DFT results

r2SCAN+U shifted to the HSE06 gap gives low-temperature NaTiSi2O6 pyroxene a refractive index n (λ → ∞) of 1.71, an ε∞ of 2.94, a n at 589 nm of 1.74, a Δn(λ → ∞) of 0.038, a Δn at 589 nm of 0.042 and a reciprocal dispersive power of 42.

r2SCAN shifted to the HSE06 gap gives CeIrH6 (#166) a refractive index n (λ → ∞) of 2.26, an ε∞ of 5.10, a n at 589 nm of 2.31, a Δn(λ → ∞) of 0.026, a Δn at 589 nm of 0.031 and a reciprocal dispersive power of 32.

r2SCAN+rVV10 shifted to the HSE06 gap predicts that ordered Mg0.25Hg0.75S (#215) has a refractive index n (λ → ∞) of 2.57, an ε∞ of 6.63, a n at 589 nm of 2.74, a lowest photon energy with direct absorption coefficient α_dir ≥ 1 μm⁻¹ of 1.38 eV, a calculated absorption onset relative to the band gap of 0.02 eV and a lowest photon energy with direct absorption coefficient α_dir ≥ 10 μm⁻¹ of 2.59 eV.

r2SCAN+U shifted to the HSE06 gap gives MgFeO(PO4) (#9) a refractive index n (λ → ∞) of 1.82, an ε∞ of 3.31, a n at 589 nm of 1.87, a Δn(λ → ∞) of 0.199, a Δn at 589 nm of 0.250 and a reciprocal dispersive power of 20.